Calculated properties

With r²SCAN, we obtain for wurtzite-derived Mg<sub>2</sub>SbN<sub>3</sub> an average volume per atom of 13 Å3/atom.